Calculated properties

BiSbSe3(001) slab (Pnma), outermost layer Se, subsurface Sb by r2SCAN+rVV10 → vertical relaxation of surface selenium (negative towards the centre of the slab) 0.02 Å
TlBiTe2 (R-3m), (10-11) surface, ending in half a plane of Tl over Te by r2SCAN+rVV10 → vertical relaxation of surface thallium (negative towards the centre of the slab) -0.21 Å
YCoC2(100) slab (Amm2), outermost layer half a layer of Y, subsurface CoC2 by r2SCAN → vertical relaxation of surface yttrium (negative towards the centre of the slab) -0.32 Å
WMnB(001) slab (Pnma), outermost layer Mn, subsurface B by r2SCAN → vertical relaxation of surface manganese (negative towards the centre of the slab) 0.21 Å
La4N2S3(010) slab (Pnnm), outermost layer S, subsurface La by r2SCAN → vertical relaxation of surface sulfur (negative towards the centre of the slab) -0.12 Å
beta-dipotassium chromate(001) slab, outermost layer K, subsurface 2 O by r2SCAN → vertical relaxation of surface potassium (negative towards the centre of the slab) -0.17 Å
BaZrV2O8(10-12) slab (P-3m1), outermost layer O, subsurface O by r2SCAN → vertical relaxation of surface oxygen (negative towards the centre of the slab) -0.71 Å
YAgHfS4(011) slab (Imma), outermost layer half a layer of Y, subsurface Ag by r2SCAN → vertical relaxation of surface yttrium (negative towards the centre of the slab) -0.35 Å
Ge2AsTe4(100) slab (C2/m), outermost layer half a layer of As, subsurface 2 Te by r2SCAN+rVV10 → vertical relaxation of surface arsenic (negative towards the centre of the slab) -0.37 Å
AgPtF5 (C2/c), (11-1) surface, ending in Ag over F by r2SCAN → vertical relaxation of surface silver (negative towards the centre of the slab) -0.22 Å
RbCuUS3(010) slab (Cmcm), outermost layer Rb, subsurface 2 S by r2SCAN → vertical relaxation of surface rubidium (negative towards the centre of the slab) -0.41 Å
NaNd3GeS7 (P63), (10-10) surface, ending in S over S and Nd by r2SCAN → vertical relaxation of surface sulfur (negative towards the centre of the slab) 0.00 Å
BaGa4(101) slab (I4/mmm), outermost layer half a layer of Ba, subsurface Ga by r2SCAN → vertical relaxation of surface barium (negative towards the centre of the slab) -0.13 Å
BaMg4Zn(100) slab (Pmma), outermost layer half a layer of Mg, subsurface Mg and BaMgZn by r2SCAN → vertical relaxation of surface magnesium (negative towards the centre of the slab) -0.25 Å
Ba2VO4(001) slab (I4/mmm), outermost layer BaO, subsurface VO2 by r2SCAN+U → vertical relaxation of surface barium (negative towards the centre of the slab) -0.02 Å, vertical relaxation of surface oxygen (negative towards the centre of the slab) -0.03 Å
Y3Zn3Al2 (Cmcm), (100) surface, ending in Y3Zn3Al2 over Y3Zn3Al2 by r2SCAN → vertical relaxation of surface yttrium (negative towards the centre of the slab) -0.05 Å, vertical relaxation of surface aluminum (negative towards the centre of the slab) 0.06 Å
stannous sulfide (SnS) (Cmc21), (150) facet, outermost layer S, subsurface Sn and S by r2SCAN+rVV10 → vertical relaxation of surface sulfur (negative towards the centre of the slab) 0.00 Å
Ca2Ir5B4(111) slab (Fmmm), outermost layer half a layer of Ir, subsurface Ca by r2SCAN → vertical relaxation of surface iridium (negative towards the centre of the slab) -0.17 Å
NbSe5(010) slab (Cmcm), outermost layer 2 Se, subsurface Se by r2SCAN+rVV10 → vertical relaxation of surface selenium (negative towards the centre of the slab) 0.00 Å
MgZn3O4(110) slab (Pmn21), outermost layer ZnO, subsurface ZnO, ZnO and MgO by r2SCAN → vertical relaxation of surface oxygen (negative towards the centre of the slab) 0.00 Å, vertical relaxation of surface zinc (negative towards the centre of the slab) -0.24 Å
hafnium trisulphide (HfS3) (Cmcm), (130) facet, outermost layer S, subsurface S and HfS by r2SCAN+rVV10 → vertical relaxation of surface sulfur (negative towards the centre of the slab) 0.03 Å
tetragonal silver tantalate(201) slab, outermost layer half a layer of AgO, subsurface O by r2SCAN → vertical relaxation of surface silver (negative towards the centre of the slab) 0.36 Å, vertical relaxation of surface oxygen (negative towards the centre of the slab) 0.18 Å
La4Pt2Bi (Cmcm), (100) surface, ending in La4Pt2Bi over La4Pt2Bi by r2SCAN → vertical relaxation of surface bismuth (negative towards the centre of the slab) 0.17 Å, vertical relaxation of surface platinum (negative towards the centre of the slab) -0.14 Å
yavapaiite-type BaGe(PO4)2(100) slab, outermost layer O, subsurface O and P by r2SCAN → vertical relaxation of surface oxygen (negative towards the centre of the slab) 0.11 Å